crystal & symmetry & case & functional & remark & result \\
\hline
BaSrBi2O6 & Cm, #8 & - & r2SCAN & doubtful: the cell and its end members may not have kept one structure & energy of mixing from BaBiO3 and SrBiO3 in the C2/m structure 4.981 meV/atom \\
ordered Cu7In0.5Ga0.5 & P4/mmm, #123 & V_Cu^{0} center (site 3 of 5), vs. pure elements, 32 atoms/cell & PET-OMAD-S (machine-learned potential) & - & defect formation energy 0.5 eV \\
CaLa2SnN & P2/m, #10 & - & HSE06 & - & density of states within about 0.4 eV of the Fermi level 0.363 states/eV per atom \\
WCoPt2 & Cmcm, #63 & - & r2SCAN & - & calculated band gap 0.0 eV \\
ordered Sn0.5Ge0.0625Si0.4375 & P-4, #81 & Si_i^{0} center, vs. pure elements, 32 atoms/cell & rMS-RPBEl & doubtful: it includes the strain energy of another functional's geometry & defect formation energy 2.9 eV \\
Sn2NiF6(10-10) & P-3, #147 & film thickness 5.1 Å & r2SCAN+rVV10 & - & net moment 0.2 μB per atom \\
Ba2MgS2I2(100) & I4/mmm, #139 & film thickness 12.4 Å & HSE06 & - & surface energy 0.4 J/m² \\
PtCoO2 & R-3m & Re substituting for Pt, 1 in 7 & PBEsol & - & density of states within about 0.4 eV of the Fermi level 0.371 states/eV per atom; spin polarisation near the Fermi level -5.92 %; net spin moment of the cell 1.979 μB; largest spin moment on one atom 0.743 μB \\
Mn3Fe2Co2 & R3m, #160 & - & MACE-MPA-0 (machine-learned potential) & - & shear modulus (Hill average) 85.47 GPa; Young's modulus (Hill average) 212.8 GPa; elastic constant C11 286.1 GPa; elastic constant C12 79.78 GPa; elastic constant C13 51.21 GPa; elastic constant C33 312.9 GPa \\
TiNbV & P4/nmm & (110) surface, 8.9 Å film & SCAN+rVV10 & - & work function 4.7 eV \\
Ta3WRu2(101) & P4/mmm, #123 & film thickness 12.0 Å & PET-MAD-S 1.6 (machine-learned potential) & - & surface energy 3.2 J/m² \\
CaAgAs & P-62m, #189 & - & revTPSS & - & calculated band gap 0.0 eV \\
SrNi2Ga2 & - & (001) film, about 9 Å thick (on the ordered crystal's own axes) & r2SCAN & - & density of states within about 0.2 eV of the Fermi level 0.602 states/eV per atom \\
ordered Sb2S1.5Te1.5 & P2/m, #10 & two-dimensional structure, 1 layer thick & r2SCAN+D3(BJ) & - & mean distance to the nearest neighbour 2.754 Å; height between the outermost atoms 7.730 Å; lattice constant a 4.070 Å; lattice constant b 6.937 Å \\
kesterite Cu2ZnSnS4 & - & P_Zn center, sublattice concentration 1/4 & HSE06 & - & calculated widest gap near the Fermi level 0.642 eV; calculated gap between filled and empty levels 0.000 eV \\
MgZn2N2 & P-3m1 & (10-11) surface, 5.1 Å film & PBEsol+D3 & - & electron affinity 3.3 eV \\
SrAuP & Immm, #71 & - & r2SCAN & - & density of states within about 0.2 eV of the Fermi level 0.060 states/eV per atom \\
CaPdO3 & Cmcm, #63 & V_O^{0} center (4-fold site), vs. pure elements, 30 atoms/cell & BEEF-vdW & doubtful: it includes the strain energy of another functional's geometry & defect formation energy 1.8 eV \\
AgGa7 & Fm-3m, #225 & Ga_i^{0} center, Ag-rich environment, 32 atoms per supercell & PET-OMat-S (machine-learned potential) & doubtful: the cell, or its vacuum, may be too small for this result & defect formation energy 0.3 eV \\
PdCu(11-20) & R-3m, #166 & film thickness 9.4 Å & r2SCAN & - & surface energy 1.8 J/m² \\
Ge13Si3 & Cm & - & PBEsol & - & lattice constant a 6.892 Å; lattice constant b 3.979 Å; lattice constant c 26.02 Å \\
Ba3In3Ga2 & P63/mmc, #194 & In_Ga^{0} center, vs. pure elements, 32 atoms/cell & PET-OMat-S (machine-learned potential) & - & defect formation energy -0.1 eV \\
RbLiCd3O4 & Cm & - & HSE06 & - & calculated band gap 2.1 eV \\
V5GaGe2 & I4/mcm & (101) surface, 8.5 Å film & PET-MAD-S 1.6 (machine-learned potential) & - & surface energy 2.2 J/m² \\